First-principles data

| crystal | space group | system | theory | remark | E$_{form}$ [eV] |
|---|---|---|---|---|---|
| EuZn | P4/mmm | neutral Eu vacancy, 32-atom cell, Zn-rich | DFT-PBEsol | - | 1.70 |
| Ru$_4$Ir$_5$ | I4/mmm | neutral Ir vacancy (V$_{\mathrm{Ir}}$) (next to 6 Ir and 6 Ru), 27-site supercell, μ_Ru at the Ru-rich limit | DFT-r2SCAN | doubtful | 2.58 |
| RhCo$_2$Ni$_3$Al$_6$ | P4/mmm | neutral Ni vacancy (V$_{\mathrm{Ni}}$) (site 1 of 2), vs. pure elements, 48 atoms/cell | r2SCAN+rVV10 | doubtful: it includes the strain energy of another functional's geometry | 1.35 |
| ordered Zr$_{0.25}$Ti$_{0.75}$PtSi | Pm | neutral Ti vacancy (V$_{\mathrm{Ti}}$) (site 2 of 3), vs. pure elements, 24 atoms/cell | DFT-HSE06 | doubtful: it includes the strain energy of another functional's geometry | 3.46 |
| ordered Cd$_{0.2}$Zn$_{0.8}$S | Cm | neutral H interstitial defect (H$_{\mathrm{i}}$), vs. pure elements, 30 atoms/cell | PET-OMat-S (machine-learned potential) | - | 1.54 |
| TaPd$_2$Cu | I4/mmm | neutral Cu on the Pd site (Cu$_{\mathrm{Pd}}$), vs. pure elements, 32 atoms/cell | optB88-vdW | doubtful: it includes the strain energy of another functional's geometry | 1.15 |
| ordered Hf$_{0.25}$Zr$_{0.75}$N | P$\bar{6}$m2 | neutral N vacancy (V$_{\mathrm{N}}$) (next to 6 Zr), vs. pure elements, 32 atoms/cell | DFT-r2SCAN | - | 3.77 |
| CaZn$_4$Ge$_3$ | P4/mmm | neutral O interstitial defect (O$_{\mathrm{i}}$), vs. pure elements, 32 atoms/cell | MACE-MPA-0 (machine-learned potential) | - | -0.31 |
| HfCrAlC | P$\bar{6}$m2 | neutral Al self-interstitial (Al$_{\mathrm{i}}$), vs. pure elements, 32 atoms/cell | rev-vdW-DF2 | doubtful: it includes the strain energy of another functional's geometry | 0.93 |
| Mg$_2$VRh$_5$B$_2$ | P4/mbm | neutral Rh vacancy (Vac$_{\mathrm{Rh}}$) (14-fold site), vs. pure elements, 40 atoms/cell | DFT-PBEsol | doubtful: a label or description may not fit the structure that was computed | 2.82 |
| SrMnTeO6 | P312 | neutral Kr interstitial, 27-atom cell, from the pure elements | DFT-HSE06 | - | 4.97 |
| Ca$_5$NbN$_4$F$_2$ | Amm2 | neutral Ca self-interstitial (Ca$_{\mathrm{i}}$), vs. pure elements, 36 atoms/cell | SCAN+rVV10 | doubtful: it includes the strain energy of another functional's geometry | 1.73 |
| ScIn2Al2N5 | Cm | neutral Sc-on-Al antisite (site 2 of 2), 30-atom cell, from the pure elements | DFT-r2SCAN | - | -1.83 |
| Hg2ZnSeTe2 | P3m1 | neutral Se vacancy, 24-atom cell, from the pure elements | DFT-r2SCAN | - | 1.55 |
| TiRhCuAl | F-43m | neutral Cu vacancy, 32-atom cell, from the pure elements | MACE-MPA-0 (machine-learned potential) | - | 0.54 |
| ordered GaP$_{0.375}$As$_{0.5}$Sb$_{0.125}$ | Pm | neutral P on the As site (P$_{\mathrm{As}}$) (site 3 of 4), vs. pure elements, 32 atoms/cell | PBEsol+D3(BJ) | doubtful: it includes the strain energy of another functional's geometry | -0.10 |
| YC$_3$O$_6$H$_3$ | R3m | neutral H vacancy (V$_{\mathrm{H}}$), vs. pure elements, 26 atoms/cell | r2SCAN+D3(BJ) | - | 2.00 |
| Sc$_3$Ni$_8$In | R3m | neutral Ni on the Sc site (Ni$_{\mathrm{Sc}}$) (next to 12 Ni and 4 Sc), vs. pure elements, 36 atoms/cell | DFT-PBEsol | doubtful: it relaxed to a cell whose proportions differ from the given one's by over 8% | 1.18 |
| Sc$_{12}$TiIn$_3$ | P4/mmm | neutral O interstitial defect (O$_{\mathrm{i}}$), vs. pure elements, 32 atoms/cell | DFT (LDA) | doubtful: it includes the strain energy of another functional's geometry | -6.92 |
| TiPt4Se5Te5 | P3m1 | neutral Ti interstitial, 45-atom cell, from the pure elements | rVV10 | - | -1.29 |
| Zr$_4$RhGa | I422 | neutral Rh on the Zr site (Rh$_{\mathrm{Zr}}$), vs. pure elements, 24 atoms/cell | DFT-PBEsol | - | -0.08 |
| ScHfZn$_2$ | P4/mmm | neutral Zn on the Hf site (Zn$_{\mathrm{Hf}}$), vs. pure elements, 32 atoms/cell | PET-OMat-S (machine-learned potential) | - | 0.37 |
| cubic Ti$_2$C | - | neutral C self-interstitial (C$_{\mathrm{i}}$), 24-site supercell, μ_Ti at the Ti-rich limit | DFT-r2SCAN | - | 0.12 |
| Sc$_4$Rh$_3$Cu | P4/mmm | neutral Cu on the Sc site (Cu$_{\mathrm{Sc}}$) (14-fold site), vs. pure elements, 32 atoms/cell | DFT-PBEsol | - | 1.51 |